Calculated properties

* Cs3At2IBr3Cl3 (Cm), on the lattice of Fr3At2IBr3Cl3: M11 calculated direct gap E_g,dir 7.703 eV
* potassium zinc antimonide K4ZnSb2 (R-3m, No. 166), under biaxial strain of +2% in the (10-10) plane: vdW-DF2 (remark: without LO-TO splitting) highest optical phonon frequency at Γ 232 1/cm